DFT results

We ran HSE06 on r²SCAN geometries on an O atom (bonded to 4 In at 2.13 to 2.40 Å) in amorphous indium-zinc oxide (1:1 In:Zn) (sample 6, generated by quenching, no defect introduced) (remark: such values missed their lab check; a learned potential made the glass) and found that its quadrupole coupling C_Q of ¹⁷O is 2.49 MHz.

When an O atom (bonded to 2 In and 2 Zn at 2.01 to 2.25 Å) in amorphous In-Zn oxide (In:Zn = 2:1) (defect-free, quenched sample 5) is calculated with r2SCAN meta-GGA (remark: such values missed their lab check; a learned potential made the glass), the quadrupole coupling C_Q of ¹⁷O is 1.31 MHz and the field-gradient asymmetry η is 0.42.

When an O atom (bonded to 3 Ga; 3.42 Å from the defect) at interstitial H (charge +1; as a hydroxyl; nearest metals Ga at 2.5 Å, Ga at 2.5 Å, Ga at 2.6 Å, Ga at 2.8 Å and Ga at 2.8 Å) in amorphous Ga2O3 is calculated with r2SCAN meta-GGA (remark: such values missed their lab check; a learned potential made the glass; the sign means little, as η is near 1), the quadrupole coupling C_Q of ¹⁷O is -4.80 MHz and the field-gradient asymmetry η is 0.96.

When an O atom (bonded to 2 Ga and 2 Zn at 1.86 to 2.18 Å) in amorphous phase of In-Ga-Zn-O with 1:3:2 cation stoichiometry (sample 6, generated by quenching, no defect introduced) is calculated with r2SCAN meta-GGA (remark: such values missed their lab check; a learned potential made the glass), the quadrupole coupling C_Q of ¹⁷O is -2.78 MHz and the field-gradient asymmetry η is 0.27.